zinc-blende SiGe (space group F-43m)
functional: DFT (r2SCAN)
mean lattice thermal conductivity at 300 K: 132.5 W/(m K)
mean lattice thermal conductivity at 300 K with a single isotope of each element: 201.0 W/(m K)

tetragonal Cu2Pd (space group I4/mmm)
functional: DFT (r2SCAN)
density of states within about 0.2 eV of the Fermi level: 0.254 states/eV per atom
mean Fermi velocity: 9.144 10⁵ m/s
Drude plasma energy (mean over directions): 6.722 eV
Drude plasma energy (in the basal plane): 6.427 eV
Drude plasma energy (along c): 7.276 eV
resistivity times mean free path, ρλ (mean over directions): 10.07 10⁻¹⁶ Ω m²